Simulation summary

compound & system & theory & average nearest-neighbour interatomic distance [Å] & thickness between the outermost atoms [Å] & nearest-neighbour distance from a substitution site to the rest of the slab [Å] \\
\hline
SrNi$_{4}$Sn$_{2}$ & film with its surfaces parallel to the (101) planes, approximately 8 Å thick, with Pt on the outermost Ni sites & DFT-PBEsol & 2.561 & 7.645 & 2.442 \\